Compound; Space group; System; Functional; Volume [Å³ per atom]
AlAuTeSe; P4/nmm, No. 129; biaxial ε∥ = -1.5%, (001) plane; rev-vdW-DF2; 23.2
AlBP2; P3m1, No. 156; biaxial ε∥ = -2%, (0001) plane; DFT-PBEsol; 15.2
Sn2Ge5Si; R3m, No. 160; biaxial ε∥ = -1%, (0001) plane; MACE-MPA-0 (machine-learned potential); 25.3
CuCoGeSi; Pm, No. 6; +0.8% uniaxial strain parallel to [010]; DFT-PBE; 13.6